DFT results

Formula; Symmetry; System; Functional; Mean nearest-neighbour (NN) spacing [angstrom]; Average Br-site bond length (6 nearest neighbors) [angstrom]
trigonal KAgBr2; P-3m1; keeping the KAgCl2 lattice; r2SCAN meta-GGA; 2.886; 2.953